DFT (r2SCAN) predicts that a vacant O site near the interface of SiO2 on both polar faces of GaN (1.2 Å into the amorphous SiO2 from interface 1, the Ga face, (0001), of GaN against SiO2, total charge +1, reaction: H in the O vacancy → the vacancy + H on a nearby anion) (remark: one path at one site in one model; not checked against measurements) has an activation barrier in the forward direction of 2.41 eV.
hybrid DFT (HSE06) gives a near-interface Ge dangling bond with two Si and one Ge back-bonds at SiO2 on strain-relaxed Si0.25Ge0.75(001) (0.9 Å into the Si0.25Ge0.75 from interface 1, total charge 0, reaction: Ge-H → bare Ge + H in a nearby bond) (remark: one path at one site in one model; this method missed its lab check) an activation barrier in the forward direction of 2.20 eV.
hybrid DFT (HSE06) predicts that a near-interfacial V_O center in the SiO2 (amorphous)/β-Ga2O3(-201) stack (1.0 Å into the β-Ga2O3 from interface 1, total charge 0, reaction: the O vacancy + H2 → 2 H on its cations) (remark: one path at one site in one model; not checked against measurements) has an activation barrier in the forward direction of 1.84 eV, a backward barrier of 2.04 eV and an energy of reaction (final minus initial state) of -0.20 eV.
DFT (r2SCAN) gives a regular Ga-O bond near the interface of amorphous Al2O3 on amorphous InGa3Zn2O8 (0.9 Å into the amorphous InGa3Zn2O8 from interface 2, total charge 0, reaction: Ga-O + H2O → Ga-OH + H-O) (remark: one path at one site in one model; the reactants have a lower arrangement; not checked against measurements) an activation barrier in the forward direction of 0.18 eV and an energy of reaction (final minus initial state) of -0.64 eV.
hybrid DFT (HSE06) predicts that host O atom near the interface of a-SiO2 on a-InGaZnO4 (6.3 Å into the amorphous InGaZnO4 from interface 2, total charge +1, reaction: O-H → H on another O, sought towards the channel's middle) (remark: one path at one site in one model; not checked against measurements) has an activation barrier in the forward direction of 0.10 eV, a backward barrier of 0.05 eV and an energy of reaction (final minus initial state) of 0.05 eV.
DFT (r2SCAN) predicts that a Si dangling bond (backed by three N) near the interface of Si3N4 on the polar faces of GaN (5.1 Å into the amorphous Si3N4 from interface 2, the N face, (000-1), of GaN against Si3N4, total charge 0, reaction: Si• + H2 → Si-H + H) (remark: one path at one site in one model; not checked against measurements) has an activation barrier in the forward direction of 0.40 eV, a backward barrier of 0.12 eV and an energy of reaction (final minus initial state) of 0.28 eV.
LC-ωPBE gives a near-interface Si dangling bond with three O back-bonds at SiO2/Si-strained Si0.75Ge0.25(001) (3.6 Å into the amorphous SiO2 from interface 2, total charge 0, reaction: Si• + HCl → Si-Cl + H) (remark: one path at one site in one model; the released atom ends up bonded, not free; an end point may not be fully relaxed; not checked against measurements) an activation barrier in the forward direction of 0.41 eV, a backward barrier of 1.80 eV and an energy of reaction (final minus initial state) of -1.39 eV.
RPBE predicts that a regular Si-N bond near the interface of nitrided SiO2 on Si(001) (1.5 Å into the amorphous SiO2 from interface 1, total charge 0, reaction: Si-N + HF → Si-F + H-N) (remark: one path at one site in one model; may include a change elsewhere in the stack; not checked against measurements) has an activation barrier in the forward direction of 0.56 eV, a backward barrier of 1.11 eV and an energy of reaction (final minus initial state) of -0.55 eV.
hybrid DFT (HSE06) gives O-vacancy defect near the interface of an amorphous Al2O3 film on amorphous InGaZnO4 (0.7 Å into the amorphous InGaZnO4 from interface 2, total charge +1, reaction: H in the O vacancy → the vacancy + H on a nearby anion) (remark: one path at one site in one model; may include a change elsewhere in the stack; not checked against measurements) an activation barrier in the forward direction of 1.83 eV, a backward barrier of 0.95 eV and an energy of reaction (final minus initial state) of 0.88 eV.
HISS predicts that an O vacancy near the interface of amorphous Al2O3 on β-Ga2O3(-201) (1.1 Å into the amorphous Al2O3 from interface 1, total charge +1, reaction: H in the O vacancy → the vacancy + H on a nearby anion) (remark: one path at one site in one model; not checked against measurements) has an activation barrier in the forward direction of 2.38 eV.
DFT (r2SCAN) gives an O vacancy near the interface of amorphous Al2O3 on ZnO(11-20) (2.1 Å into the amorphous Al2O3 from interface 1, total charge +1, reaction: H in the O vacancy → the vacancy + H on a nearby anion) (remark: one path at one site in one model; not checked against measurements) an activation barrier in the forward direction of 2.68 eV.
hybrid DFT (HSE06) predicts that a regular O atom near the interface of amorphous HfO2 on amorphous InGa3Zn2O8 (0.7 Å into the amorphous InGa3Zn2O8 from interface 1, total charge +1, reaction: O-H → H on another O, sought towards the channel's middle) (remark: one path at one site in one model; not checked against measurements) has an activation barrier in the forward direction of 0.72 eV, a backward barrier of 0.60 eV and an energy of reaction (final minus initial state) of 0.12 eV.
hybrid DFT (HSE06) predicts that O-vacancy defect near the interface of an amorphous HfO2 film on amorphous SiO2 (0.3 Å into the amorphous HfO2 from interface 1, total charge +1, reaction: H in the O vacancy → the vacancy + H on a nearby anion) (remark: one path at one site in one model; not checked against measurements) has an activation barrier in the forward direction of 2.07 eV.
HISS gives a regular O atom near the interface of amorphous Al2O3 on amorphous InGaZn4O7 (3.8 Å into the amorphous InGaZn4O7 from interface 2, total charge +1, reaction: among the atoms of O-H, a step that breaks Zn-O, Zn-O and O-H and forms Zn-O and O-H) (remark: one path at one site in one model; a more direct path may be much lower; not checked against measurements) an activation barrier in the forward direction of 1.16 eV and a backward barrier of 0.79 eV.
HSE06+D3(BJ) predicts that an O vacancy near the interface between amorphous HfO2 and monolayer WSe2, HfO2 on top (3.2 Å into the amorphous HfO2 from interface 1, total charge +1, reaction: H in the O vacancy → the vacancy + H on a nearby anion) (remark: one path at one site in one model; not checked against measurements) has an activation barrier in the forward direction of 2.00 eV, a backward barrier of 0.12 eV and an energy of reaction (final minus initial state) of 1.88 eV.
r²SCAN+rVV10 predicts that regular Al-O bonding site near the all-amorphous interface of HfO2 on Al2O3 (0.3 Å into the amorphous Al2O3 from interface 2, total charge 0, reaction: among the atoms of Al-O + H2, a step that breaks H-H and forms Hf-H, Hf-H and O-H) (remark: one path at one site in one model; a more direct path may be much lower; not checked against measurements) has an activation barrier in the forward direction of 1.44 eV and a backward barrier of 0.45 eV.
r²SCAN+rVV10 gives a regular Si-O bond near the interface of Al2O3 on Si(001) (0.0 Å into the Si from interface 1, the upper (001) face of Si against Al2O3, total charge 0, reaction: Si-O + H2 → Si-H + H-O) (remark: one path at one site in one model; not checked against measurements) an activation barrier in the forward direction of 2.38 eV, a backward barrier of 0.52 eV and an energy of reaction (final minus initial state) of 1.85 eV.
HISS predicts that a regular Hf-O bond near the interface of amorphous HfO2 on amorphous InGaZnO4 (1.5 Å into the amorphous HfO2 from interface 2, total charge 0, reaction: Hf-O + H2 → Hf-H + H-O) (remark: one path at one site in one model; an end point may not be fully relaxed; not checked against measurements) has an activation barrier in the forward direction of 0.71 eV, a backward barrier of 0.34 eV and an energy of reaction (final minus initial state) of 0.38 eV.
hybrid DFT (HSE06) predicts that an O vacancy near the interface of SiO2 on the polar faces of Al0.25Ga0.75N (1.0 Å into the amorphous SiO2 from interface 1, the metal face, (0001), of Al0.25Ga0.75N against SiO2, total charge +1, reaction: H in the O vacancy → the vacancy + H on a nearby anion) (remark: one path at one site in one model; not checked against measurements) has an activation barrier in the forward direction of 1.89 eV, a backward barrier of 0.16 eV and an energy of reaction (final minus initial state) of 1.73 eV.
DFT (r2SCAN) predicts that a Si dangling bond (backed by three N) near the interface of Si3N4 on the polar faces of Al0.25Ga0.75N (5.1 Å into the amorphous Si3N4 from interface 2, the N face, (000-1), of Al0.25Ga0.75N against Si3N4, total charge 0, reaction: Si-H + H′2 → Si-H′ + HH′) (remark: one path at one site in one model; not checked against measurements) has an activation barrier in the forward direction of 2.28 eV.
DFT (r2SCAN) gives a single O vacancy near where Al2O3 meets the Ga-terminated (001) face of GaAs (0.1 Å into the amorphous Al2O3 from interface 1, the upper cation-terminated (001) face of GaAs against Al2O3, total charge 0, reaction: the O vacancy + H2 → 2 H on its cations) (remark: one path at one site in one model; not checked against measurements) an activation barrier in the forward direction of 0.27 eV, a backward barrier of 1.38 eV and an energy of reaction (final minus initial state) of -1.12 eV.
r²SCAN+rVV10 gives the oxygen vacancy near the interface of a HfO2/SiO2 bilayer on (001)-oriented Si0.75Ge0.25 strained to the lattice parameter of Si (0.7 Å into the amorphous SiO2 from interface 1, the upper (001) face of Si0.75Ge0.25 against SiO2, total charge 0, reaction: Si-Si + H2 → Si-H + H-Si) (remark: one path at one site in one model; the reactants have a lower arrangement; not checked against measurements) an activation barrier in the forward direction of 1.12 eV and an energy of reaction (final minus initial state) of -1.22 eV.
r²SCAN+rVV10 gives the Si dangling bond with one back bond each to Ge, O and Si near the SiO2/Si0.5Ge0.5(001) interface (Si0.5Ge0.5 strained to Si) (0.7 Å into the Si0.5Ge0.5 from interface 2, total charge 0, reaction: Si• + H2 → Si-H + H) (remark: one path at one site in one model; the released atom ends up bonded, not free; the same calculation in HSE06 missed its lab check) an activation barrier in the forward direction of 0.40 eV.
hybrid DFT (HSE06) predicts that an O vacancy near the interface of Al2O3 on GaN(0001) (0.8 Å into the amorphous Al2O3 from interface 1, the Ga face, (0001), of GaN against Al2O3, total charge 0, reaction: the O vacancy + H2 → 2 H on its cations) (remark: one path at one site in one model; not checked against measurements) has an activation barrier in the forward direction of 1.25 eV, a backward barrier of 2.16 eV and an energy of reaction (final minus initial state) of -0.90 eV.